Calculated properties

* amorphous Ga-Zn oxide (Ga:Zn = 2:1), Zn atom (neighbours O at 1.94, 1.97, 1.97 and 2.34 Å; nearest metal Ga at 2.98 Å; 3.84 Å from the defect) at an O vacancy (charge +1; the missing O was bonded to 2 Ga and 1 Zn; nearest metals Ga at 1.7 Å, Zn at 2.3 Å, Ga at 3.1 Å, Ga at 3.3 Å and Ga at 3.4 Å): DFT (r2SCAN) (remark: not checked against measurements; a learned potential made the glass; it may ionize in a larger cell; the isotropic part lacks core polarization; this form is never the stable one in HSE06) Fermi contact term a<sub>iso</sub> for ⁶⁷Zn 23.2 MHz, smallest-magnitude principal value of the ⁶⁷Zn hyperfine tensor 22.3 MHz, intermediate-magnitude principal component of the zinc-67 hyperfine interaction 23.0 MHz, principal value of A(⁶⁷Zn) with the largest magnitude 24.3 MHz
* bare CoSi2(111), ending in a Si-Co-Si trilayer, ordered monolayer of the phosphonic acid C18H39O3P (R-PO(OH)2 → RPO3H* + ½ H2, R = octadecyl), surface density 4.1 molecules per nm², 2 in each cell: optB88-vdW on rev-vdW-DF2 geometries (remark: not checked against measurements; a proton has passed between the heads, so the equation gives their average form; includes a rearrangement of the surface) monolayer formation energy per molecule from the uncoated substrate and the vapor (negative values favorable) -4.01 eV
* CHCCH<sub>2</sub>O* → CHCCHO* + H* on Co(0001): harmonic transition-state theory on r²SCAN+rVV10//rev-vdW-DF2 (remark: the same calculation in rev-vdW-DF2 missed its lab check on barriers) log10 of the forward rate constant in s⁻¹ at 200 °C 3.9, log10 of the forward rate constant in s⁻¹ at 300 °C 5.5, log10 of the forward rate constant in s⁻¹ at 400 °C 6.7, base-10 logarithm of the per-site reverse rate constant in s⁻¹ at 300 °C and unit coverages 4.7
* gas-phase ion-pair formation e⁻ + Co(CO)2(NO)(SMe2) → Co(CO)(NO)(SMe2)⁻ + CO⁺ + e⁻: PBE0-D3(BJ)//ωB97X-D3(BJ) (remark: not checked against measurements) thermodynamic threshold (T = 0 K) 14.70 eV
* RhSi [Pnma], Ti on Rh's site: RPBE on r²SCAN geometries (remark: not checked against measurements) dissolution energy of Ti with elemental bulk Ti and Rh as reference states 0.99 eV
* (101)-oriented alpha-cristobalite SiO<sub>2</sub> with 4.9 Q3 Si-OH surface sites per nm², band of the Si-O stretch of OH bonded to Si (mixed with the bend of OH bonded to Si; motion of the slab's own bonds; 8 modes per cell) at the reacting site after the step O-MoOCl3* + H2O → O-MoOCl2(OH)* + HCl (earlier: MoOCl4 binds at O-H and loses Cl as HCl), supercell cross-section 1.6 nm²: rev-vdW-DF2 (remark: the product may have lower forms) avg. bond length (stretching bonds) 1.645 angstrom
* TiSi<sub>2</sub>(111) surface reaction Si<sub>3</sub>H<sub>8</sub>* → SiH<sub>3</sub>SiH<sub>2</sub>SiH<sub>2</sub>* + H* (C54 structure, Si-terminated slab, 5.9 at./nm² of preadsorbed I), cell cross-section 1.36 nm^2: rev-vdW-DF2 (remark: this method missed its lab check on clean surfaces' barriers; the surface itself rearranges; an adsorbed state may be short-lived; the layer has a lower arrangement that the search missed; the layer rearranges into a higher form than its reference, and a lower one may exist) reverse activation barrier from the separately adsorbed products 1.11 eV
* zinc-blende AsGa, Ir<sub>i</sub> defect, charge +2, spin 1/2, about Cs symmetry, nucleus: Ga with 1 Ir at 2.43 Å, 3 As at 2.66 to 2.74 Å and 3 Ga at 2.67 to 2.70 Å, part of the defect, 2.43 Å from the atom with the most spin: DD-PBE0 on HSE06 geometries spin-up minus spin-down electron count in the atom's Voronoi cell 0.003 electrons